ordered In0.25Al0.75As (space group P-43m), substitutional platinum impurity at the aluminum site (Pt_Al), chemically ordered alloy / hybrid DFT (HSE06) / minimum Pt–As interatomic distance in charge state +1: 2.43 Å / off-center displacement of Pt (charge state +1): 0.07 Å / minimum Pt–As interatomic distance in charge state 0: 2.43 Å / off-center displacement of Pt (charge state 0): 0.12 Å / minimum Pt–As interatomic distance in charge state -1: 2.44 Å / off-center displacement of Pt (charge state -1): 0.00 Å